Simulation summary

Ir(111)-(2×2) with 0.25 ML of O in fcc sites, surface Ir atom (bonded to 9 Ir, and to S of the adsorbate; 1.0 Å below the adsorbate-free surface's top heavy atom) beside intact adsorbed SOCl2, coverage 0.98 per nm² by r²SCAN on r²SCAN+rVV10 geometries (remark: at best metastable, as a reacted form is lower) → Bader charge of Ir (ground state) -0.03 e, Bader charge of Ir (with the core hole, counting its charge) -0.18 e